Simulation summary

crystal & space group & case & theory & remark & result \\
\hline
the Σ55 (9-52)[11-2] symmetric tilt grain boundary in fcc Ir & - & - & DFT (r2SCAN) & - & shortest Ir-Ir contact 2.48 Å \\
second transition state in the aqueous cleavage of the Hf-N bond of Hf(NH2)3-NHHf(NH2)3 (a cluster model of a nitrogen-rich nitride of Hf) by H2O2 (keeping its O-O bond) & - & 3 further explicit waters, etchant at 1 mol/L, a path on which the metal first binds the new group; at this point: Hf-O forms & B3LYP-D4/C-PCM & - & interatomic distance r(Hf-N) for the bond to the departing group 2.311 Å; imag. freq. (abs. value) 63 cm⁻¹; d(Hf–O) of the forming bond 2.913 Å; angle θ between the incipient bond and the bond to the leaving group (LG) 122 deg \\
InGaZnO$_{4}$ with an amorphous structure & - & O atom (neighbours Zn at 1.96 Å (which has 4 O), In at 2.18 Å (4 O), In at 2.19 Å (3 O), In at 2.22 Å (5 O); 3.36 Å from the defect) at an O vacancy holding one H (charge 0; as H on metal; the missing O was bonded to 2 In and 1 Zn; nearest metals In at 1.9 Å, In at 2.2 Å, Zn at 2.4 Å, Ga at 3.4 Å and Ga at 3.6 Å) & DFT (r2SCAN) & not checked against measurements; a learned potential made the glass; it may ionize in a larger cell; this form is never the stable one in HSE06 & isotropic ¹⁷O hyperfine constant a$_{iso}$ -100 MHz; smallest-magnitude principal value of the ¹⁷O hyperfine tensor -89.0 MHz; oxygen-17 principal hyperfine parameter A of intermediate magnitude -89.0 MHz; ¹⁷O HFC tensor principal value of greatest magnitude -123 MHz \\
the gas-phase dissociation MgEtCl → MgEt + Cl & - & - & B2GP-PLYP-D3(BJ)//ωB97X-D3(BJ) & not checked against measurements & BDE at 0 K 4.81 eV \\
Mo & Im-3m & Al on Mo's site at the coherent twin boundary on (112) & PBEsol on r²SCAN geometries & not checked against measurements & E$_{seg}$ at the site nearest the fault plane, negative for binding 0.054 eV; segregation energy at the lowest-energy site near the fault (negative = bound) -0.002 eV \\
initially bare Ag(100), after adsorbing 6.0 Br per nm² & - & reaction HBr(g) → Br(surface) + 1/2 H2(g), 1.33 nm² cell & r²SCAN+rVV10 & this method missed its lab check & ΔE$_{r}$ averaged over coverage from 0 to this value -1.52 eV \\
gaseous Ru(PMe3) & - & name: (trimethylphosphine)ruthenium & binary-encounter-Bethe (BEB) theory on Hartree-Fock orbitals with an ωB97M-V threshold & not checked against measurements; Hartree-Fock's electronic state may differ from DFT's & total ionisation cross section σ$_{ion}$ for 50 eV electrons 17.2 Å²; total ionisation cross section σ$_{ion}$ for 70 eV electrons 17.8 Å²; total ionisation cross section σ$_{ion}$ for 100 eV electrons 17.1 Å²; total ionisation cross section σ$_{ion}$ for 200 eV electrons 13.4 Å²; total ionisation cross section σ$_{ion}$ for 500 eV electrons 7.79 Å²; total ionisation cross section σ$_{ion}$ for 1000 eV electrons 4.72 Å² \\
alpha-quartz silicon(IV) oxide & No. 154 & Cr diffusing interstitially, path: the lowest for long-range travel along one line, charge 0 & hybrid DFT (HSE06) & a rival form or path lies close; the supercell may bias an open shell's anisotropy; not checked against measurements & dE_m/dε for in-plane biaxial strain, (001) plane (ε > 0 in tension) -19 meV/%; lower limit over orientations of the slope of hopping barrier versus tensile strain, uniaxial loading along [100] -11 meV/%; maximum strain derivative of the migration barrier over orientations, uniaxial stress along [100] (tensile strain positive) -6 meV/% \\
reaction Ti(CH3)* + H* → Ti* + CH4* on Al-terminated γ-TiAl(110) & - & - & optB88-vdW//rev-vdW-DF2 & this method puts whole depositions too far uphill & reaction energy E$_{rxn}$, non-interacting separate adsorbates 0.54 eV \\
dissociative electron attachment to gas-phase RuOF₃ yielding RuF₃⁻ + O & - & - & PBE0-D3(BJ)//ωB97X-D3(BJ) & not checked against measurements & thermodynamic energy threshold E$_{thr}$ at 0 K 1.03 eV \\
hydrolytic cleavage of the silicon–nitrogen bond of the SiCN model compound Si(CH$_{3}$)$_{2}$(NH$_{2}$)-NHSiH$_{3}$ by H$_{3}$O⁺ in aqueous acid & - & 1 M etchant, 3 more waters treated explicitly, associative channel & ωB97M-V/SMD//B3LYP-D4 & this method missed its lab check; ωB97M-V's Si-N barriers are far below those from measured etch rates & gas-phase electronic contribution to ΔG‡ at 25 °C 45.8 kJ/mol; contribution of implicit solvation to the free energy of activation at 25 °C -6.1 kJ/mol; ZPE contribution to ΔG‡ at 25 °C -0.8 kJ/mol; thermal correction to ΔH‡ at 25 °C (ZPE not included) -8.3 kJ/mol; -TΔS term in the Gibbs free energy barrier at 25 °C 16.5 kJ/mol \\
Rh(CH$_{2}$CHCHCH)(ads) → Rh(ads) + CH$_{2}$CHCHCH(ads) on Rh(111) & - & - & rev-vdW-DF2 & - & length of the breaking Rh-C bond in the transition state 2.73 Å; ν‡ (magnitude of the imaginary frequency, fixed slab) 130 cm⁻¹; q$_{Bader}$(ads) at the TS -0.25 e; zero-point energy correction to the forward activation energy -0.03 eV \\
single K atom on suspended 1H-MoS$_{2}$ monolayer with a 21.8° 5-7 tilt grain boundary having Mo-Mo bonds & - & - & HSE06+rVV10 on r²SCAN+rVV10 geometries & the same calculation in r2SCAN+rVV10 missed its lab check & E$_{ads}$ at the most favorable site, referenced to the isolated atom, positive for binding 3.51 eV; E$_{TS}$ − E$_{free}$ atom for penetration through the sheet 3.95 eV; most favourable site energy, adatom on the perfect sheet taken as zero -1.59 eV; energy of the penetration transition state referenced to the adatom on the pristine sheet 5.86 eV \\
pseudomorphic Pd film on the bare TiC(100) surface & - & - & RPBE & the same calculation in r2SCAN+rVV10 missed its lab check on wetting & binding energy per atom of the first monolayer relative to free atoms (positive = bound) 3.04 eV \\
a-InZnO (In:Zn = 1:1) & - & O atom (neighbours Zn at 2.03 Å (which has 4 O), In at 2.09 Å (5 O), In at 2.19 Å (6 O), In at 2.27 Å (6 O)), sample 1, generated by quenching, no defect introduced, smeared by 1 eV, energy axis anchored to the peak position measured for ZnO & r²SCAN with half a core hole & not checked against measurements; a learned potential made the glass & O K-edge absorption cross section at the 1st of 3 peaks 1.08 Mb; X-ray absorption cross-section σ at the 2nd of 3 O K-edge peaks 0.80 Mb; σ$_{abs}$ at the 3rd of 3 O K-edge peaks 0.94 Mb \\
gaseous BH(CH3)2 & - & - & ωB97X-D3(BJ) & - & dipole moment 0.48 D \\